Simulation summary

Crystal	Space group	Theory	Spin splitting between the valence band edges [eV]	CBM offset between the two spin channels [eV]
hexagonal AgCm₃SnS₇	P6₃	r²SCAN	0.10	0.04
monoclinic CrLiO₇P₂	P2₁	r²SCAN+U	0.83	1.13
RbBaCrO4	Pnma	r²SCAN+U	2.51	0.85
rruffite (Ca₂Cu(AsO₄)₂·2H₂O)	-	r²SCAN+U	0.01	1.74
monoclinic CeP₂	Cc	r²SCAN	0.73	0.02
monoclinic F₂O₄V₃	P2₁	r²SCAN+U	2.18	1.24
monoclinic O₉V₃Zr	Cc	r²SCAN+U	2.41	0.29
tetragonal MnO₆RuSn	P4₂nm	r²SCAN+U	0.53	1.13
trigonal Br₆CsMgU	P3̄1c	r²SCAN+U	2.47	0.23
monoclinic Cs₂PaSe₆Y₂	C2/m	r²SCAN+rVV10	1.74	0.10
NaAgMnI4	I-4	r²SCAN+U+rVV10	0.33	0.22
Ba6Fe25S27	P-4m2	r²SCAN	0.02	0.17